First-principles data

When the polar Pca2₁ phase of Hf₀.₅Zr₀.₅O₂ doped with N on 3.12% of anion sites and compensated by vacancies on 1.56% of O sites ((001) film at -2% biaxial strain, one quasi-random Hf16Zr16O61N2 cell, uniform polarization reversal with the polar and spacer layers swapping roles) is calculated with r2SCAN+rVV10, the saddle-point volume per cation site is 32.70 Å3 and the computed electronic band gap (at the transition state) is 3.51 eV.
When wurtzite AlN co-doped with Ga (4.17% of cation sites) and Gd (4.17% of cation sites) (stress-free, one quasi-random Al44Ga2Gd2N48 cell) is calculated with r2SCAN+rVV10, the cell volume normalized per cation site is 21.40 Å3, the c/a lattice parameter ratio is 1.599 and the average internal parameter u is 0.3821.
We ran r2SCAN+rVV10 on polar orthorhombic (space group No. 29) HfO₂ co-substituted with Al (6.25% of cation sites) and Gd (6.25% of cation sites) plus compensating O-site vacancies (3.12% of O sites) (stress-free, one quasi-random Hf28Al2Gd2O62 cell, uniform polarization reversal with oxygen crossing the cation planes, through Pbcm) (remark: the polar phase is strongly distorted; 4f levels left out) and found that its saddle-point volume per cation site is 32.73 Å3 and its computed electronic band gap (at the transition state) is 3.94 eV.
We ran r2SCAN+rVV10 on polar Pca2₁ ZrO₂ containing Ga on 6.25% of cation sites together with compensating O-site vacancies on 1.56% of O sites ((111) film at +2% biaxial strain, one quasi-random Zr30Ga2O63 cell, lowest unconstrained path found for polarization reversal in 32 formula units) (remark: the saddle is unconfirmed) and found that its saddle-point volume per cation site is 34.16 Å3 and its computed electronic band gap (at the transition state) is 4.16 eV.
When wurtzite Al₀.₆₇Sc₀.₃₃N co-doped with Mg (8.33% of cation sites) and Si (8.33% of cation sites) (stress-free, one quasi-random Al24Sc16Si4Mg4N48 cell, uniform polarization reversal through the layered hexagonal structure) is calculated with r2SCAN+rVV10, the saddle-point volume per cation site is 22.06 Å3, the saddle-point c/a ratio is 1.276 and the computed electronic band gap (at the transition state) is 1.96 eV.
We ran r2SCAN+rVV10 on polar orthorhombic ZrO₂ (space group Pca2_1) with 3.12% of the cations replaced by Y and 3.12% by V (stress-free, one quasi-random Zr30YVO64 cell, uniform polarization reversal through the tetragonal structure) and found that its saddle-point volume per cation site is 34.15 Å3 and its computed electronic band gap (at the transition state) is 2.49 eV.
When vacancy-compensated Nd-doped ZrO₂ in the antipolar Pbca structure, 6.25% Nd on cation sites, 1.56% V_O on O sites (clamped to the polar phase's (111) plane at 0% biaxial strain, in its own lowest orientation, one quasi-random Zr30Nd2O63 cell) is calculated with r2SCAN+rVV10, the cell volume normalized per cation site is 34.23 Å3 and the mean biaxial stress (tension positive) is 0.2 GPa.
When Pca2₁ HfO₂ with 3.12% Sc on cation sites and 1.56% H on anion sites (stress-free, one quasi-random Hf31ScO63H cell, uniform polarization reversal with the polar and spacer layers swapping roles) is calculated with r2SCAN+rVV10 (remark: another path to the same state is lower), the saddle-point volume per cation site is 35.14 Å3 and the computed electronic band gap (at the transition state) is 5.16 eV.
We ran r2SCAN+rVV10 on polar orthorhombic HfO₂ (space group Pca2_1) with 6.25% of the cations replaced by Mg and 12.5% by Nb (stress-free, one quasi-random Hf26Nb4Mg2O64 cell, lowest unconstrained path found for polarization reversal in 32 formula units) and found that its saddle-point volume per cation site is 32.86 Å3 and its computed electronic band gap (at the transition state) is 3.31 eV.
We ran r2SCAN+rVV10 on the polar Pca2₁ phase of HfO₂ doped with N on 3.12% of anion sites and compensated by vacancies on 1.56% of O sites ((001) film at -2% biaxial strain, Hf32O61N2 cell, lowest unconstrained path found for polarization reversal in 32 formula units) and found that its saddle-point volume per cation site is 32.37 Å3 and its computed electronic band gap (at the transition state) is 3.55 eV.
We ran r2SCAN+rVV10 on polar orthorhombic (Pca21) ZrO2 with In on 6.25% of the cation sites and compensating vacancies on 1.56% of the O sites ((001) film at -2% biaxial strain, one quasi-random Zr30In2O63 cell, lowest unconstrained path found for polarization reversal in 32 formula units) and found that its saddle-point volume per cation site is 33.12 Å3 and its computed electronic band gap (at the transition state) is 3.98 eV.
When wurtzite ZnO co-doped with Na (16.7% of cation sites) and In (16.7% of cation sites) (stress-free, one quasi-random Zn32Na8In8O48 cell, uniform polarization reversal through the layered hexagonal structure) is calculated with r2SCAN+rVV10, the saddle-point volume per cation site is 24.50 Å3, the saddle-point c/a ratio is 1.320 and the computed electronic band gap (at the transition state) is 0.70 eV.
When vacancy-compensated Sr-doped Hf₀.₅Zr₀.₅O₂ in the antipolar Pbca structure, 3.12% Sr on cation sites, 1.56% V_O on O sites (clamped to the polar phase's (111) plane at +1% biaxial strain, in its own lowest orientation, one quasi-random Zr16Hf15SrO63 cell) is calculated with r2SCAN+rVV10, the cell volume normalized per cation site is 34.11 Å3 and the mean biaxial stress (tension positive) is 4.5 GPa.
When Pca2₁ Hf₀.₅Zr₀.₅O₂ with 6.25% Sc on cation sites and 3.12% H on anion sites (stress-free, one quasi-random Hf15Zr15Sc2O62H2 cell, uniform polarization reversal with the polar and spacer layers swapping roles) is calculated with r2SCAN+rVV10 (remark: another path to the same state is lower), the saddle-point volume per cation site is 35.74 Å3 and the computed electronic band gap (at the transition state) is 4.77 eV.
When polar orthorhombic Hf₀.₅Zr₀.₅O₂ (space group Pca2_1) with 3.12% of the cations replaced by Mg and 6.25% by Ta (stress-free, one quasi-random Zr15Hf14Ta2MgO64 cell, lowest unconstrained path found for polarization reversal in 32 formula units) is calculated with r2SCAN+rVV10, the saddle-point volume per cation site is 32.99 Å3 and the computed electronic band gap (at the transition state) is 4.23 eV.
We ran r2SCAN+rVV10 on Zn+Ge co-substituted rocksalt GaN (cation-site fractions: 8.33% Zn, 8.33% Ge) (stress-free, one quasi-random Ga40Zn4Ge4N48 cell) and found that its cell volume normalized per cation site is 18.72 Å3.